Within r²SCAN, K₄Cu₅O₁₀ in Fmmm, #69 is found to have a largest atomic moment of 0.08 μB, a magnetisation of 0.04 T, a size of the spin polarisation at Fermi level of 98 % and a lead of parallel spins over the best other order of 8 meV per magnetic atom.